At the DFT-r2SCAN level, a neutral O vacancy (next to 2 Nb and 1 Ti) in Ti2NbVO8 [P1] (36-atom cell) (remark: doubtful: the moment doesn't fit the electron count, so bands are partly filled on this k-mesh) shows a total spin moment per cell of 5.852 Bohr magnetons and a maximum local spin moment of 1.240 Bohr magnetons.

At the DFT-r2SCAN level, a neutral Al monovacancy (V_Al) in MnAl2O4 spinel [Fd-3m] (supercell of 28 atoms) (remark: doubtful) shows a total spin moment per cell of 0.001 Bohr magnetons and a maximum local spin moment of 3.970 Bohr magnetons.

At the DFT-PBEsol level, a Co substitutional on Cu (Co_Cu) in Ni3Cu3Sn2 [P-6m2] (doped with 16.7% cobalt) (remark: doubtful) shows a total spin moment per cell of 0.447 Bohr magnetons and a maximum local spin moment of 0.424 Bohr magnetons.

According to DFT-r2SCAN, a neutral Hf monovacancy (V_Hf) (site 1 of 2) in Hf3ZrO8 [P-42m] (supercell of 24 atoms) has a total spin moment per cell of 4 Bohr magnetons and a maximum local spin moment of 0.676 Bohr magnetons.